DFT (PBEsol) predicts that the Co impurity on the (111) surface of Cu [Fm-3m, No. 225] (referenced to cobalt replacing a surface-layer copper atom in the middle of the terrace, one solute per 7.6 Å of step, on unreconstructed vicinal (332) with terraces of width 11.7 Å and close-packed B steps exposing triangular microfacets) (remark: not checked against measurements) has a site energy of the solute embedded in the step edge in place of one copper atom of 0.25 eV, an E_site (solute replacing top-layer Cu at the step foot) of -0.20 eV, a relative energy of the step-bound adatom configuration (additional Cu atom taken at the bulk energy per atom) of 0.77 eV and a site energy of the solute adsorbed on the terrace, with a bulk reservoir for the extra copper atom of 1.61 eV.